Calculated properties

scandium substituted for one ruthenium atom 2.2 Å beneath the CsCl-type RuSi(110) surface terminated by both ruthenium and silicon; rev-vdW-DF2; height h of Sc above the top atoms of the bare surface -1.91 Å; off-site relaxation distance of scandium 0.30 Å; shortest Sc–Ru distance 2.61 Å; shortest Sc–Si distance 2.65 Å; Bader charge on Sc 1.31 e; largest shift in a host atom's position 0.42 Å
Sc in place of one Si atom 1.4 Å below the Si-terminated MnP-type RhSi(011) surface, axes b < a < c; rev-vdW-DF2; height h of Sc above the top atoms of the bare surface -1.53 Å; off-site relaxation distance of scandium 0.53 Å; shortest Sc–Rh distance 2.53 Å; shortest Sc–Si distance 2.75 Å; Bader charge on Sc 1.42 e; largest shift in a host atom's position 0.54 Å